Simulation summary

RhSi (Pnma), free-standing 0.61 nm diameter [100] nanowire, 12 atoms per repeat, as Rh6Si6 | DFT-r2SCAN (remark: magnetic here, unlike the bulk, perhaps spuriously) | mean change in bond length after relaxation, relative to the as-cut structure -3.2 % | max. NW cross-sectional width (nucleus to nucleus) 5.0 angstrom
zinc-blende CSi, C$_{Si}$–C$_{Si}$ center, 3C polytype, charge +1, Cs symmetry, local vibrational mode: the 3rd highest of 5, mostly of atoms other than the defect's C and C, in a phonon gap | HSE06 at r2SCAN's lattice (remark: its lab check passed, but had no case like this) | harmonic vibrational frequency 721 cm-1
amorphous ternary oxide containing indium and zinc in a mole ratio of 1 to 5, O atom (bonded to 2 In and 2 Zn; 2.89 Å from the defect) at an O vacancy holding two H (charge +2; as one H on metal and a hydroxyl; the missing O was bonded to 2 In and 2 Zn; nearest metals Zn at 1.8 Å, In at 2.4 Å, In at 2.4 Å, Zn at 2.8 Å and Zn at 3.6 Å) | LAK on r2SCAN geometries (remark: such values missed their lab check; a learned potential made the glass) | ¹⁷O QCC (C_Q) 2.22 MHz
α-cristobalite SiO2(101) with 4.9 single silanols per nm², band of the bend of OH bonded to Si (mixed with the Si-O stretch of OH bonded to Si; motion of the slab's own bonds; one mode per cell) at the reacting site before the step O-H* + InMe3 → O-InMe2* + CH4, 1.6 nm² cell | rev-vdW-DF2 (remark: not checked against measurements) | absolute IR intensity A per cell (E-field perpendicular to the surface) 11 km/mol
β-Ga$_2$O$_3$ (C2/m, monoclinic), S$_{O}$–S$_{O}$ center, charge +1, spin 1/2, on the O site with 3 Ga at a mean 1.91 Å and the O site with 3 Ga at a mean 1.91 Å, about Ci symmetry, nucleus: Ga with 5 O at 1.91 to 2.12 Å and 1 S at 2.31 Å, 2.31 Å from the atom with the most spin, mean of 2 alike | r2SCAN on HSE06 geometries (remark: this charge is never the stable one; the isotropic part lacks core polarization; in a test radical the isotropic part was over 25% off the all-electron value) | gallium-69 contact hyperfine constant -39.2 MHz | anisotropic part (A∥ − a$_{iso}$)/2 of the ⁶⁹Ga hyperfine interaction 1.08 MHz
amorphous Si$_3$N$_4$ surface terminated with 4.3 NH$_2$ and 4.3 NH groups per nm², band of the symmetric N-C stretch of CH3 bonded to N (the lower in wavenumber of 2 such; one mode per cell) at the reacting site after the step N-H* + Hf(NMe2)4 → N-Hf(NMe2)3* + HNMe2, cell area 1.2 nm² | rev-vdW-DF2 (remark: one small patch, and a learned potential made the glass; the product may have lower forms) | ⟨d⟩ of the stretching bonds 1.485 angstrom
diffusion of Co along the fcc Ir Σ5 (310)[001] symmetric tilt GB | RPBE (remark: the same calculation in r2SCAN missed its lab check) | E$_m$^[001] (Co interstitial/interstitialcy) 1.22 eV | E$_m$^[1-30] (Co interstitial/interstitialcy) 1.53 eV
reaction Al(C2H5)(Cp)* → Al(C2H5)* + (Cp)* on Al-terminated D023-ZrAl3(110) | rev-vdW-DF2 (remark: this method missed its lab check; no saddle, as the path falls straight to the products; the top lies below the separated reactants or products) | ΔE$_{max}$ of the proposed path vs. adsorbed reactant -0.09 eV
wet-chemical oxidation of the Ge-H bond in Ge(GeH$_3$)$_3$-H (cluster model for Ge) with an aqueous H$_2$SO$_5$ solution, 3 more explicit waters, c(etchant) = 1 mol/L, etchant preassembled, oxidation in one step | LC-ωPBE-D3(BJ)/SMD//B3LYP-D4 (remark: this method missed its lab check; the change with temperature is unreliable; B3LYP-D4 and ωB97M-V disagree, so the saddle may be misplaced; ωB97M-V's barriers for Ge and SiGe are far above those from measured etch rates) | log10 of the Eyring rate constant per bond (s⁻¹) at 80 °C and 1 M preassociated etchant -7.2 | log10 of the Eyring rate constant per bond (s⁻¹) at 130 °C and 1 M preassociated etchant -5.8
C$_2$H$_2$(ads) on (Al,Rh)-terminated RhAl(110) with preadsorbed Al (15.8 nm⁻²), surface cell area 1.01 nm² | rev-vdW-DF2 (remark: the surface itself rearranges) | minimum adsorbate–surface C–Al distance 1.96 angstrom | C–H bond length in the adsorbate 1.10 angstrom | carbon–carbon bond length in the adsorbate 1.50 angstrom
baddeleyite-type HfO$_2$, Mg$_{Hf}$–Cu$_{i}$ center, in the q = -3 charge state | DFT-r2SCAN (remark: such values missed their lab check) | initial-state chemical shift of the oxygen 1s binding energy, referenced to the perfect lattice, for the atom with the higher value of 2 distinct kinds lying 3.1 Å from the centre of the defect -0.48 eV | initial-state O 1s BE shift vs. pristine bulk (one atom at 3.2 Å from the defect center, lower-valued of 2 distinct environments there) -0.94 eV | initial-state chemical shift of the oxygen 1s binding energy, referenced to the perfect lattice, for the atom with the higher value of 2 distinct kinds lying 3.2 Å from the centre of the defect -0.48 eV | initial-state O 1s BE shift vs. pristine bulk (one atom, 3.3 Å from defect center) -0.55 eV | initial-state O 1s BE shift vs. pristine bulk (one atom, 3.7 Å from defect center) -0.66 eV | initial-state O 1s BE shift vs. pristine bulk (one atom, 4.1 Å from defect center) -0.81 eV
product complex of the gas-phase ligand exchange NiH(tmeda)Cl + SiH4 → NiH2(tmeda) + SiH3Cl, triplet; tmeda: tetramethylethylenediamine | ωB97X-V | r_Ni–Si (extra reactant–reactant bond) 2.59 angstrom | Mayer bond order for the additional inter-reactant Ni-Si bond 0.35 | r_Ni–H (extra reactant–reactant bond) 1.84 angstrom | Mayer bond order for the additional inter-reactant Ni-H bond 0.22 | overall charge on the first reactant's atoms by Hirshfeld (stockholder) partitioning 0.11 e | sum of atomic spin populations over the first reactant 1.88
cubic In$_2$O$_3$, C$_{O}$–Ti$_{In}$ center, charge +2, spin 1/2, on the In site with 6 O at a mean 2.19 Å, about C1 symmetry, nucleus: In with 5 O at 2.13 to 2.22 Å and 1 C at 2.46 Å, 2.46 Å from the atom with the most spin | r2SCAN on HSE06 geometries | C$_Q$(¹¹⁵In) 134 MHz | integrated spin magnetization in the atom's Voronoi volume 0.045 electrons
N on O's site with added H near the interface of amorphous HfO2 on amorphous In2O3, 2.3 Å into the amorphous In2O3 from interface 1 | DFT-HSE06 (remark: one site in one model; the passivant doesn't stay bonded at the defect) | total spin magnetisation in charge state +4 2 μB | highest Hirshfeld atomic spin density, on O, q = +4 0.84 μB
otherwise H-covered Si(001)-2×1 with rebonded SB steps, reaction BCl3(g) → BCl2* + Cl* (dissociative adsorption) at the two atoms of the upper terrace's last dimer (bare Si and bare Si), 4.73 nm² cell | transition-state theory on HSE06-D3(BJ)//r2SCAN+rVV10 with a ωB97M-V cluster correction (remark: r2SCAN+rVV10 missed its lab check on barriers; a bare dimer is flat rather than buckled in some state; a barrierless path may exist) | log10 of the rate in s⁻¹ per unoccupied site for gas-phase reactant at 1 Torr crossing the barrier at 400 °C 4.3 | log10 of the rate in s⁻¹ per unoccupied site for gas-phase reactant at 1 Torr crossing the barrier at 600 °C 3.9 | log10 of the rate in s⁻¹ per unoccupied site for gas-phase reactant at 1 Torr crossing the barrier at 800 °C 3.7 | log10 of the rate in s⁻¹ per unoccupied site for gas-phase reactant at 1 Torr crossing the barrier at 1000 °C 3.6
amorphous In-Ga-Zn oxide (In:Ga:Zn = 1:1:4), Zn atom (bonded to 4 O; 3.60 Å from the defect) at interstitial H (charge +1; as a hydroxyl; nearest metals Zn at 2.4 Å, Zn at 2.4 Å, Zn at 2.5 Å, Zn at 2.7 Å and In at 2.7 Å) | LAK on r2SCAN geometries (remark: such values missed their lab check; a learned potential made the glass; the sign means little, as η is near 1) | ⁶⁷Zn quadrupolar coupling constant C_Q 14.9 MHz
amorphous InGaZnO4 (cooled at 270 K/ps), In atom (neighbours O at 2.03, 2.11, 2.14, 2.20 and 2.22 Å; nearest metal In at 3.19 Å; 4.32 Å from the defect) at an O vacancy with one H 3.0 Å away (charge 0; as H on metal; the missing O was bonded to 1 In, 1 Ga and 1 Zn; the metals nearest to the vacant site are Zn at 1.7 Å, In at 2.1 Å, Ga at 2.5 Å, Zn at 3.2 Å and Zn at 3.5 Å) | DFT-r2SCAN (remark: a learned potential made the glass; this form is never the stable one in HSE06) | N$_s$↑ − N$_s$↓ in the atom's PAW sphere 0.002 electrons | n$_p$↑ − n$_p$↓ within the atomic PAW sphere 0.001 electrons | d-orbital spin population in the atom's PAW sphere 0.001 electrons
amorphous 5:1:6 indium-gallium-zinc oxide, O atom (neighbours Zn at 1.94 Å (which has 4 O), Zn at 1.96 Å (4 O), Zn at 1.99 Å (4 O), Zn at 2.00 Å (4 O)), pristine structure from quench run 6, 1 eV line broadening, absolute energy scale set by the measured peak of ZnO | r2SCAN with half a core hole (remark: such values missed their lab check; a learned potential made the glass) | oxygen K-edge XAS onset (0.25 Mb cross-section threshold) 532.12 eV | O K-edge absorption centroid position in the 528–548 eV window 538.80 eV | energy of the 1st of 2 peaks in the oxygen K-edge X-ray absorption spectrum 535.1 eV | O K-edge photoabsorption peak location (no. 2 of 2) 537.3 eV
gas-phase ligand exchange via proton transfer RhF$_6$ + CH$_3$CH(CH$_3$)OH → Rh(CH$_3$CH(CH$_3$)O)F$_5$ + HF | PBE0-D3(BJ)//ωB97X-D3(BJ) (remark: the same calculation in ωB97M-V missed its lab check on activation energies) | H(TS) − H(separated reactants) at 298 K on the quartet path -29.1 kJ mol⁻¹
V_Si defect in the near-interface region of SiO$_2$-on-Si$_{0.75}$Ge$_{0.25}$(110) with Si$_{0.75}$Ge$_{0.25}$ pseudomorphically strained to Si, distance into Si$_{0.75}$Ge$_{0.25}$ from interface 1: 8.7 Å, first coordination shell of 3 Ge and 1 Si | DFT-HSE06 (remark: one site in one model; one charge is only metastable; this method missed its lab check) | -2/-3 trap level above the Si$_{0.75}$Ge$_{0.25}$ valence band edge 1.20 eV | conduction band minimum of Si$_{0.75}$Ge$_{0.25}$ minus the (-2/-3) charge transition level -0.31 eV | E$_t$ − E$_v$ (-2/-3), a-SiO$_2$ 5.03 eV | (-2/-3) charge transition level below the CBM of amorphous SiO$_2$ 2.44 eV
zinc-blende GaAs (F-43m), Ga on As's site next to Ga on As's site, charge -1, spin 1/2, about C1 symmetry, nucleus: As with 4 Ga at 2.45 to 2.47 Å, 3.99 Å from the atom with the most spin | DD-PBE0 on HSE06 geometries (remark: sensitive to the k-mesh) | arsenic-75 quadrupolar coupling constant C$_Q$ -9.79 MHz | integrated spin magnetization in the atom's Voronoi volume 0.041 electrons
Si(SiH$_3$)$_2$F-H + H2O (aqueous Si–H cleavage, NH$_3$-assisted, Si cluster model), associative attack at 1 molar etchant, with 3 more water molecules included explicitly | r2SCAN-D4/SMD//B3LYP-D4 (remark: this method missed its lab check) | Gibbs energy change ΔG for forming the prereaction complex from the separated reactants at 25 °C 21.5 kJ mol⁻¹ | Gibbs energy of activation for TS1 measured from the separated reactants (Si-O formation and H transfer, 25 °C) 18.9 kJ mol⁻¹ | Gibbs free energy of the intermediate (adduct) relative to the separated reactants at 25 °C 13.9 kJ mol⁻¹ | ΔG(TS2, Si–H cleavage + H transfer) vs. separated reactants at 25 °C 30.7 kJ mol⁻¹ | G(product complex) − G(separated reactants) at 25 °C -75.5 kJ mol⁻¹
W-substituted anatase TiO$_2$ (I41/amd) ([W] = 9.1×10²⁰ cm⁻³, 3.12% of Ti sites), periodic neutral impurities, r2SCAN lattice of the undoped host, spin-orbit coupling neglected | LAK on r2SCAN geometries (remark: not checked against measurements) | change in energy on doping of the lowest component of the split majority-spin conduction band edge -0.068 eV | spectral weight carried by the lowest component of the split majority-spin conduction band edge 86 % | doping-induced conduction band edge shift ΔE$_c$ for the second split level from the bottom (majority spin) 0.230 eV | percentage spectral weight of the second-lowest split CBM level, majority-spin channel 12 %
m-Hf$_{0.5}$Zr$_{0.5}$O$_2$ (111) slab in vacuum (P21/c, 6 cation layers), Hf/Zr planar ordering, bare, 2 La_Hf and 1 V_O per 49 Å² cell, dopants in the central layers | r2SCAN+rVV10 (remark: not checked against measurements; the k-mesh can miss a band edge) | ionization energy of the surface with the higher vacuum level 7.16 eV | ionization energy of the surface with the lower vacuum level 6.62 eV | higher-vacuum-level-side electron affinity 3.46 eV | EA (lower-vacuum-level face) 2.92 eV | calculated band gap (counting any surface states) 3.70 eV
ZrN(100), starting from the clean surface, with 2.4 N per nm² each exchanged for 3 Cl, removal of one surface atom as ZrCl(g), 0.84 nm² surface cell | rev-vdW-DF2//r2SCAN+rVV10 (remark: not checked against measurements; an upper bound) | E$_{rem}$, lowest value among the sites found, any ligands sourced from the surface 8.17 eV
bare In0.5Ga0.5As(110), etch step *AsH2 + *AsH → *As + AsH3(g) (AsH3 forming from AsH2 and a neighbouring AsH; once the site has reacted with 3 HBr), 1.46 nm² cell | RPBE//r2SCAN+rVV10 (remark: not checked against measurements; a better way to the gas may need less; the alloy is an ordered stand-in; the product's form varies between like surfaces) | desorption energy E$_{des}$ of the volatile product -0.26 eV
ordered Ga$_{0.875}$Al$_{0.125}$As (F-43m, cubic), O$_{As}$, ordered alloy, 16e Wyckoff site, Al1Ga3 coordination, average bond length 2.45 Å, defect-favouring growth limit, μ_O = -5.28 eV and μ_As = -0.9 eV referenced to the pure elements | r2SCAN with HSE06 band edges (remark: not checked against measurements) | ΔE$_f$(q = +1) with the Fermi energy at the VBM 2.84 eV | ΔE$_f$(q = 0) with the Fermi energy at the VBM 3.76 eV | ΔE$_f$(q = -1) with the Fermi energy at the VBM 4.62 eV | defect formation energy at mid-gap 3.58 eV
gaseous Sn(SH), name: (sulfanyl)tin | binary-encounter-Bethe (BEB) theory on G0W0 levels//ωB97X-D3(BJ) (remark: not checked against measurements) | peak position of the electron-impact ionization cross section 50 eV
H-covered Ru(0001) (θ = 1 ML, fcc sites), C atom (in C16H40N4Ta, which has no bond to the surface; bonded to 3 H and C; one of 9 alike) of reacted Ta(NtBu)(NEt2)3 (turned into C16H40N4Ta (with H from the slab, with no bond to the surface)), coverage 0.63 × 10¹⁴ cm⁻² | r2SCAN ΔSCF on r2SCAN+rVV10 geometries (remark: its lab check passed, but had no case like this; other products may be lower; the hole is probably overscreened in this small cell) | binding energy of the C 1s photoemission line (zero at the Fermi level, calibrated using one measured line) 285.50 eV
amorphous 2:3:1 indium-gallium-zinc oxide, Ga atom (bonded to 4 O at 1.82 to 1.87 Å), undefected host, quenched structure no. 4 | LAK on r2SCAN geometries (remark: such values missed their lab check; a learned potential made the glass) | ⁷¹Ga QCC (C_Q) 16.0 MHz
amorphous ternary oxide containing indium and zinc in a mole ratio of 2 to 1, O atom (bonded to 4 In at 2.02 to 2.25 Å), undefected host, quenched structure no. 8 | r2SCAN with semicore states (remark: such values missed their lab check; a learned potential made the glass) | ¹⁷O QCC (C_Q) -1.15 MHz
α-Al2O3 (R-3c), C on Al's site next to Si on Al's site, charge 0, atom: C with 3 O at 1.50 Å and 1 Al at 2.10 Å, part of the defect | r2SCAN ΔSCF (remark: such values missed their lab check; less sure, as charge may have moved towards the hole) | C 1s core-level binding energy shift relative to substitutional C on the Al site in charge state +1 -4.35 eV | core-hole screening contribution to the C 1s binding-energy shift with respect to substitutional C_Al with charge +1 -0.03 eV